At the DFT-HSE06 level, RbBaPdF6 [Imma] shows a theoretical band gap of 3.26 eV.
At the DFT-r2SCAN level, La3Rh7Pd2 [R-3m] (remark: metallic, and in good metals electrons carry most of the heat) shows a bulk over shear modulus of 3.29, a longitudinal sound speed of 4.60 km/s, a transverse sound speed of 2.14 km/s, a mean sound speed of 2.41 km/s, a Debye temperature of 273 K and a minimum lattice thermal conductivity of 0.71 W/(m K).
At the DFT-r2SCAN level, Nd2Co2SiC [Immm] shows an elastic constant (C11) of 208 GPa, an elastic constant (C12) of 106 GPa, an elastic constant (C13) of 77.5 GPa, an elastic constant (C22) of 226 GPa, an elastic constant (C23) of 20.2 GPa and an elastic constant (C33) of 166 GPa.
At the DFT-r2SCAN level, Y3CuGa3Si2 [P-62m] shows a formation energy of -0.66 eV/atom.
According to DFT-r2SCAN, Y3Sc3IrTe2 [P-62m] has a resistivity times mean free path along worst axis of 58.3 ×10⁻¹⁶ Ω m² and a spin polarisation of current of 24 %.
At the DFT-r2SCAN level, Ac4CuO7 [C2/m] shows a sizes of spin moments (with spin-orbit coupling, Cu) of 0.42 μB.
According to r²SCAN+U, K2Co3ScF12 [C2/m] has a hole mass (along b) of 2.6 m_e.
At the DFT-r2SCAN level, La4Ti3O12 [P-1] shows a formation energy of -3.56 eV/atom.